Calculations on an ordered alloy with Sc substituting for 1 of 6 Al atoms in AlN (aluminum nitride) [No. 186] (WZ structure, P31m Al5ScN6 cell, charge state q = 0, tension ∥ [0001], other σij = 0) with r2SCAN yield a minimum Al–N distance at maximum stress among atoms that are neighbors in the unstrained crystal of 1.88 Å, a longest Al-N distance at maximum stress among pairs that are neighbours in the undeformed lattice of 2.25 Å, a minimum Sc–N distance at maximum stress among atoms that are neighbors in the unstrained crystal of 2.08 Å and a longest Sc-N distance at maximum stress among pairs that are neighbours in the undeformed lattice of 2.31 Å.